First-principles data

The reaction Ru(tmm)(CO)3 → Ru(tmm)(CO)2* + CO (Ru(tmm)(CO)3 = tricarbonyl(trimethylenemethane)ruthenium) on aminated monoclinic HfO2(001), with 3.8 bridging NH2 and 3.8 bridging OH per nm² (1.06 nm² cell, gas at 10 Pa) was studied in transition-state theory on r²SCAN+rVV10 (remark: this method missed its lab check on sticking probabilities; a lower path may exist; a lower, reacted state exists; the slab has a lower form), where its k_B T² d ln k/dT for the reaction from the adsorbed state at 250 °C equals 1.64 eV, its log10 A (s⁻¹), reaction from the adsorbed state, 250 °C equals 13.7, its log10 of the rate constant from the adsorbed state in s⁻¹ at 250 °C equals -2.1, its base-10 logarithm of the reverse rate coefficient in s⁻¹ at 250 °C equals 8.6 and its log10 of the reactive uptake coefficient at 250 °C equals -13.9. The reaction Si-H* + RuCp2 → Si-Ru(C5H5)* + CpH (RuCp2 = bis(cyclopentadienyl)ruthenium) on SiO₂(101) in the α-cristobalite phase functionalized with Si-H groups at 4.9 nm⁻² (10 Pa gas pressure, 1.63 nm² cell) was studied in transition-state theory on HSE06-D3(BJ)//r²SCAN+rVV10 (remark: r2SCAN+rVV10 missed its lab check on sticking probabilities), where its k_B T² d ln k/dT for the reaction from the adsorbed state at 250 °C equals 2.45 eV, its log10 of the rate constant from the adsorbed state in s⁻¹ at 250 °C equals -10.1, its base-10 logarithm of the reverse rate coefficient in s⁻¹ at 250 °C equals 11.6 and its log10 of the reactive uptake coefficient at 250 °C equals -22.5. Within transition-state theory on optB88-vdW//r²SCAN+rVV10, the reaction [C4H7O]* + Mo(CO)6 → [C4H7O]Mo(CO)5* + CO at a full inhibitor layer of butanal (bound by butanal → C4H7O* + ½ H2; 5.6 per nm²), less one molecule per cell, on bare TiN(100) (1.78 nm² cell, gas at 10 Pa) (remark: not checked against measurements; an unconfirmed saddle; with estimated vibrations) is found to have a k_B T² d ln k/dT for the reaction from the adsorbed state at 250 °C of 1.98 eV, a log10 of the rate constant from the adsorbed state in s⁻¹ at 250 °C of -8.5, a base-10 logarithm of the reverse rate coefficient in s⁻¹ at 250 °C of 11.0 and a log10 of the reactive uptake coefficient at 250 °C of -19.6.